Simulation summary

Calculations on K2CrO4 (space group P-3m1) with r²SCAN yield a weight fraction released as O2 in the first step of 7.2 %.